DFT results

orthorhombic WCr in Imma, (001) surface plane, film 8.5 angstroms in thickness by HSE06 => electron work function 4.88 eV
tetragonal PdCuGa in I4mm, (100) surface plane, film 4.6 angstroms in thickness by WC => electron work function 4.46 eV
Ni6ZnGa8 in R-3, (0001) surface, 9.7 Å film by r2SCAN+rVV10 => electron work function 4.60 eV
tetragonal Sr2Sb in I4/mmm, (100) surface plane, film 7.4 angstroms in thickness by HSE06 (remark: doubtful: the run may have ended in a false, metastable or unconverged electronic or spin state) => electron work function 2.75 eV
hexagonal Y2SnC in P6_3/mmc, (11-20) surface plane, film 7.2 angstroms in thickness by HSE06 => electron work function 2.03 eV
monoclinic Hf4ZrSTe9 in Cm, atomically thin sheet, 2-layer-thick film by r2SCAN+D3(BJ) => electron work function 4.90 eV
D019 WIr3 in P63/mmc, (10-10) surface, 19.0 Å film by TM => electron work function 5.08 eV
1T-chromium ditelluride, atomically thin sheet, 3-layer-thick film by r2SCAN+rVV10 => electron work function 5.52 eV